Task: estimate the HISS result for AcBr2I (001) in Cmcm (9.5 Å film).
Answer: electron affinity 3.08 eV